First-principles data

ordered Mg0.5Zn0.5LaAl (space group Immm, No. 71) / HSE06 hybrid DFT / ΔE_f -0.34 eV per atom
La6LuSe8 (space group Fm-3m, No. 225) / GGA-PBEsol / ΔE_f -1.98 eV per atom
Zr4BN3 (space group Pm-3m), at 2 GPa / DFT-LDA / electronic DOS in a window of about ±0.2 eV centered on the Fermi energy 0.321 states/eV per atom
yttrium oxybromide (space group R-3m, No. 166), on the lattice of YOCl / r2SCAN+D3(BJ) / bulk modulus 84 GPa
ordered Sc0.5In0.5N (space group P3m1, No. 156) / GGA-PBEsol / hole effective mass m_h* harmonically averaged over directions 0.568 mₑ
AgTlMnTe2 (space group F222, No. 22), at 1.5 GPa / HSE06 hybrid DFT / lattice constant a 6.171 Å / b lattice parameter 6.169 Å / cell length c 14.88 Å / D_calc 7.300 g/cm3 / mean nearest-neighbour distance 2.977 Å / min. Te–1NN distance 2.810 Å
V5Co6Si (space group Cmmm) / r2SCAN meta-GGA / ΔE_f -0.27 eV per atom
La4SnAsTe2 (space group P2/m, No. 10) / r2SCAN+SOC / atomic volume 33.7 Å3/atom
NiAg2Mn2O6 (space group R3) / SevenNet-0 (machine-learned potential) (remark: without LO-TO splitting) / ω_max(Γ) 560 1/cm
ordered Ga0.25Al0.75As0.25Sb0.75 (space group P3m1, No. 156), +1% biaxial strain in the (10-10) plane / GGA-PBEsol / atomic volume 28.0 Å3/atom
Re2Se3Te (space group P-6m2) / rev-vdW-DF2 / D_calc 9.411 g/cm3 / mean nearest-neighbour distance 2.576 Å / lattice constant a 3.414 Å / cell length c 25.77 Å / Re-site bond length averaged over the 6 nearest neighbours 2.576 Å
W5TiNi2 (space group P-4m2, No. 115) / GGA-PBEsol / atomic volume 14.4 Å3/atom
BaBiS3 (space group Pm-3m, No. 221) / r2SCAN meta-GGA / bulk modulus 52 GPa
C20H20S2 (space group P-1, No. 2), at 1 GPa / r2SCAN0 / computed direct gap E_g,dir 4.180 eV
Ti4MoC2N3 (space group R3m, No. 160) / PET-OMat-S (machine-learned potential) / single-crystal elastic constant C44 177.5 GPa / Hill-averaged Poisson ratio 0.260 / speed of sound (longitudinal, polycrystalline) 8.890 km/s / polycrystalline shear wave velocity 5.063 km/s / Θ_D (elastic) 779.6 K
Rb2ZnCdAs2 (space group P-4m2) / PET-OMat-S (machine-learned potential) / bulk modulus 20 GPa
MgHf2B6 (space group P6/mmm, No. 191), on the lattice of MgNb2B6 / HSE03 / electronic DOS in a window of about ±0.2 eV centered on the Fermi energy 0.133 states/eV per atom
PbSn4HgSe6 (space group P2/m), +1% biaxial strain in the (010) plane / GGA-PBEsol / computed band gap 0.00 eV
Sn2Si6C7Ge (space group R3m, No. 160) / GGA-PBEsol / electronic DOS in a window of about ±0.4 eV centered on the Fermi energy 0.103 states/eV per atom
carbon disulfide (space group Cmce, No. 64), at 1 GPa / HSE12s / computed direct gap E_g,dir 3.822 eV
FeSc2Si2 (space group P4/mbm, No. 127), on the lattice of FeTi2Si2 / PBEsol+DMFT / maximum dynamically screened moment of a d shell in the paramagnetic state 0.469 μB / max. d-shell μ_inst 1.756 μB / quasiparticle mass enhancement 1.452
ordered Ca2IrCoAl0.5Ga0.5 (space group C2, No. 5) / r2SCAN meta-GGA / total magnetic moment per atom 0.24 μB per atom
Au7Al3 (space group C2/m, No. 12) / MS-B86bl / electronic DOS in a window of about ±0.2 eV centered on the Fermi energy 0.247 states/eV per atom
6H-silicon carbide (space group P63mc, No. 186) / SCAN / hole effective mass m_h* harmonically averaged over directions 0.598 mₑ / median optical transition energy 8.026 eV; vs expt.: hole mass = 1 m_e (6H)
Cu3Ti-type Cu3Sn / OFR2 / electronic DOS in a window of about ±0.2 eV centered on the Fermi energy 0.272 states/eV per atom
BeAg2SiS4 (space group P1, No. 1) / PET-OMAD-S (machine-learned potential) / bulk modulus 72 GPa
Zr2AlC MAX phase / GGA-PBEsol / ΔE_f -0.72 eV per atom
Hf2CuAs4 (space group P-4m2, No. 115) / r2SCAN meta-GGA / ΔE_f -0.69 eV per atom
CoRuNi2 (space group Pm, No. 6) / PET-OMat-S (machine-learned potential) / atomic volume 11.6 Å3/atom
Sr6AgIn (space group I4/mmm, No. 139), -0.75% uniaxial strain along [110] / MACE-MPA-0 (machine-learned potential) / E(ε) − E(0) 0.207 meV/atom / uniaxial stress (tension positive) -0.206 GPa
ZrRh (space group Cmmm, No. 65) / r2SCAN meta-GGA / ΔE_f -0.82 eV per atom
Be2Mg3Se2Te3 (space group R3m), -1% biaxial strain in the (0001) plane / HSE06 hybrid DFT / out-of-plane strain normal to (0001) 0.579 %